Calculated properties

formula, space group, system, method, remark, result
intermetallic BaCu₂, "P6/mmm, #191", with the lattice vectors of BaAu₂, PBEsol, -, theoretical band-gap energy 0.00 eV
LiCuZnSnS2Se2, P1, -, mBJ, -, theoretical band-gap energy 1.03 eV
Sn4SSe2Te, R3m, on the lattice of Ge4SSe2Te, HSE06, -, electronic density of states near the Fermi level (within about 0.2 eV) 0.123 states/eV per atom
intermetallic La₃ZnIn₂, "P4/mmm, #123", -, r2SCAN, -, electronic density of states near the Fermi level (within about 0.2 eV) 0.799 states/eV per atom; Hill-averaged shear modulus GH 25.21 GPa; modulus of elasticity (Hill average) 64.62 GPa; elastic constant C11 68.77 GPa; elastic constant C12 36.50 GPa; elastic constant C13 41.79 GPa
intermetallic Ag₄RhNi, "I422, #97", -, r2SCAN, -, volumetric mass density 9.964 g/cc; average distance from each atom to its closest neighbor 2.600 Å; cell length a 6.475 Å; unit cell dimension c 4.715 Å; Ag-site bond length averaged over the 4 nearest neighbours 2.722 Å
Ta₅NbC₆ (tantalum niobium carbide), "P6̄2m, #189", -, LDA, doubtful: it includes the strain energy of another functional's geometry, TaC–NbC mixing energy (P6̄2m endmembers as reference) -12.19 meV atom⁻¹
ZrTi₂Se₆ (zirconium titanium selenide), "R3̄, #148", biaxially strained by +4.5% in the (0001) plane, GFN1-xTB (tight binding), doubtful: it relaxed to a cell whose proportions differ from the given one's by over 8%, electronic density of states near the Fermi level (within about 0.2 eV) 2.013 states/eV per atom; ΔE vs. the undeformed cell 25.98 meV atom⁻¹; mean in-plane stress σ∥ (positive = tensile) 3.957 GPa
PbP (lead phosphide), "C2/m, #12", -, HSE06, -, theoretical band-gap energy 0.00 eV